BaMn₃O₆ (C2/m) | r2SCAN | density: 5.76 g/cm³ | signed distance to the hull of all other phases (positive above): 49 meV/atom | cohesive energy per atom: 5.18 eV per atom | density of states at the Fermi energy: 0.15 per eV per atom
PtAu₃Ga₂ (P4/mmm) | r2SCAN | density: 15.67 g/cm³ | signed distance to the hull of all other phases (positive above): 139 meV/atom | cohesive energy per atom: 3.76 eV per atom | density of states at the Fermi energy: 0.29 per eV per atom
Cu₂TiTe₃ (C2/m) | r2SCAN | density: 6.51 g/cm³ | signed distance to the hull of all other phases (positive above): -20 meV/atom | cohesive energy per atom: 3.70 eV per atom | density of states at the Fermi energy: 0.03 per eV per atom
Mg3Ag7Ga2 (I4/mmm) | r2SCAN | density: 7.75 g/cm³ | signed distance to the hull of all other phases (positive above): 14 meV/atom | cohesive energy per atom: 2.69 eV per atom | density of states at the Fermi energy: 0.27 per eV per atom
Zn2V4O9 (C2/c) | r2SCAN+U | density: 5.12 g/cm³ | signed distance to the hull of all other phases (positive above): 42 meV/atom
AgZnInSe₃ (C222₁) | r2SCAN+rVV10 | density: 5.63 g/cm³ | signed distance to the hull of all other phases (positive above): 15 meV/atom | cohesive energy per atom: 3.18 eV per atom
MgNi₄Al₈ (I4/mmm) | r2SCAN | density: 4.39 g/cm³ | signed distance to the hull of all other phases (positive above): 42 meV/atom | cohesive energy per atom: 4.23 eV per atom | density of states at the Fermi energy: 0.33 per eV per atom
Sc2ZrO5 (Pnma) | r2SCAN | density: 5.18 g/cm³ | signed distance to the hull of all other phases (positive above): 132 meV/atom | cohesive energy per atom: 7.18 eV per atom